Computed values

With DFT (r2SCAN), we obtain for the N_O defect in YAG (Y3Al5O12) [Ia-3d, no. 230] a d_min(N–Al), q = 0 of 1.84 Å and an off-center displacement of N (charge state 0) of 0.08 Å.